DFT results

We ran ωB97M-V//r2SCAN+rVV10 on the ligand transfer F* + Zn(C2H5)2 → C2H5* + ZnF(C2H5), which hands C2H5 to a top Al atom (originally bonded to 5 F) on amorphous AlF3 (1.39 nm² cell) (remark: r2SCAN+rVV10 missed its lab check on barriers; a lower path may exist; one site of one small amorphous model; the barrier may be largely the molecule's release from another site; the saddle may be that of another motion) and found that its activation barrier relative to the adsorbed state is 0.98 eV, its transition-state energy relative to the separated reactants is 0.01 eV and its reverse barrier from the adsorbed products is 0.04 eV. We ran DD-r2SCAN on Sr on Zr's site in monoclinic ZrO2 in P21/c (net spin 0 μB at charge 0 and 1 μB at charge -1, in a metastable form at charge 0) (remark: one charge is never the lowest (negative U)) and found that its total mass-weighted distortion ΔQ (0/-1) is 4.03 amu^½ Å and its largest single-atom relaxation between charge states 0 and -1 is 0.51 angstrom.